Task: estimate the AM05 result for a (11-20)-cut slab of RhPd (≈10-Å-thick layer).
Answer: work function 4.62 eV

Q: What does PBEsol give for a V_Pd (q = 0) center (site 1 of 5) in CrPd14Ag in P4/mmm (simulation box of 32 atoms) (remark: doubtful)?
A: The net spin moment of the cell is 4.685 μB.

Task: estimate the r²SCAN result for Ba2Sr2SnS5 in Cm.
Answer: onset of strong absorption (10 per μm) 1.880 eV, refractive index at 193 nm 2.007 and extinction coefficient at 193 nm 1.333

Q: What does r²SCAN give for Hg8Se3STe4 in C2?
A: The energy of mixing from Hg2SeTe and Hg2STe in the I-42d structure is 0.979 meV/atom.